Simulation summary

With r²SCAN+rVV10, we obtain for a substrate-free Hf0.5Zr0.5O2 film with a thickness of 8 cation layers, cut parallel to the (011) plane of the polar Pca21 crystal (polar axis c, Hf and Zr in alternate planes, with 1 × (3 O replaced by 2 N) on each face per 37 Å² cell) (remark: not checked against measurements) a CN_eff (cation layer 7 from the polarization's positive face) of 6.3 and a CN_eff (cation layer 8 from the polarization's positive face) of 4.8.

Calculations on a substrate-free ZrO2 film with a thickness of 8 cation layers, cut parallel to the (011) plane of the polar Pca21 crystal (polar c axis, in-plane lattice parameters relaxed, as-cut surface areas, clean surfaces, faces labeled by the as-cut polarization) with r²SCAN+rVV10 (remark: not checked against measurements; the film left that phase as it relaxed, and what it became depends on the search) yield a CN_eff (cation layer 7 from the polarization's positive face) of 6.7 and a CN_eff (cation layer 8 from the polarization's positive face) of 5.9.